Computed values

We ran r²SCAN on AlLuSi₂ [P3̄m1] and found that its mean atomic volume is 18.7 Å3/atom.

We ran MACE-MPA-0 (machine-learned potential) on MgInZr8Cu2 [I4/mmm] and found that its mean atomic volume is 21.1 Å3/atom.

When Nb₃Te₂ [I4/mmm] is calculated with DFT-LDA, the electronic DOS in a window of about ±0.2 eV centered on the Fermi energy is 0.512 states/eV per atom.

When Cd₃HgS₃Se [R3m] (keeping the HgZn₃S₃Se lattice) is calculated with r²SCAN, the lowest optical phonon frequency at Γ (imaginary shown as negative) is -33.93 cm⁻¹.

We ran OFR2 on W₃Nb₂Ta [P4/mmm] and found that its electronic DOS in a window of about ±0.2 eV centered on the Fermi energy is 0.696 states/eV per atom.

We ran HISS on γ-AlTi [P4/mmm] (under uniaxial strain of -1% in the [001] direction) and found that its mean atomic volume is 15.9 Å3/atom.

We ran HSE on Sn₂Ir₂Al [P3̄m1] and found that its electronic DOS in a window of about ±0.2 eV centered on the Fermi energy is 0.226 states/eV per atom, its arithmetic mean of the Voigt and Reuss shear moduli is 55.83 GPa, its Young's modulus (Voigt–Reuss–Hill average) is 150.8 GPa, its elastic stiffness constant C11 is 220.4 GPa, its elastic stiffness constant C12 is 132.4 GPa and its elastic stiffness constant C13 is 138.2 GPa.

We ran AM05+U on Mn₃Mg₃Se₄Te₂ [P3m1] (biaxial ε∥ = +3%, (0001) plane) (remark: not the ground state) and found that its net spin moment is 1.25 Bohr magnetons per atom.

We ran r²SCAN on Sn₂YIn [P4/mmm] (remark: without LO-TO splitting) and found that its highest optical phonon frequency at Γ is 156 cm⁻¹.

We ran PET-OMat-S (machine-learned potential) on WV₂Si₆ [C222] and found that its bulk modulus B is 188 GPa.

When Zr2Rh6B [Fm-3m] is calculated with PET-MAD-S 1.6 (machine-learned potential), the formation energy per atom is -0.89 eV per atom.

When Al₅In₂As₆Sb [R3m] (biaxial ε∥ = -1.5%, (0001) plane) is calculated with HSE, the computed electronic band gap is 0.25 eV.